Simulation summary

## gaseous NbI2, name: niobium diiodide
B2GP-PLYP-D3(BJ)//ωB97X-D3(BJ) results
remark: not checked against measurements
IP_vert: 7.92 eV
first adiabatic ionization energy: 7.50 eV
adiabatic electron affinity (AEA): 1.88 eV

## a-InGaO (In:Ga = 3:1), O atom (neighbours In at 2.12 Å (which has 5 O), In at 2.15 Å (6 O), In at 2.31 Å (5 O), In at 2.33 Å (5 O); 2.76 Å from the defect) at an O vacancy holding one H (charge +1; as H on metal; the missing O was bonded to 3 In and 1 Ga; nearest metals In at 2.0 Å, In at 2.2 Å, In at 2.3 Å, Ga at 2.9 Å and In at 3.7 Å)
HSE06 ΔSCF on r2SCAN geometries results
remark: not checked against measurements; a learned potential made the glass; without the cell's charged background, about 0.2 eV higher per unit of positive charge
oxygen 1s core-level binding energy minus its mean value in the film without defects: -0.11 eV

## α-quartz silica (P3₂21), nearest-neighbor As_{Si}–C_{Si} pair, charge 0, spin 1/2, about C1 symmetry, nucleus: C with 4 O at 1.38 to 1.40 Å, part of the defect, 2.95 Å from the atom with the most spin
DD-PBE0 on HSE06 geometries results
remark: this charge is never the stable one
carbon-13 contact hyperfine coupling: -12.5 MHz
dipolar part of the ¹³C hyperfine interaction, (A∥ − A_iso)/2: 1.97 MHz
Voronoi spin population of the atom: -0.002 electrons

## the gas-phase ion-pair formation e⁻ + MoF5(SH) → MoF4(SH)⁺ + F⁻ + e⁻
ωB97M-V//ωB97X-D3(BJ) results
remark: not checked against measurements
0 K thermochemical threshold energy: 9.31 eV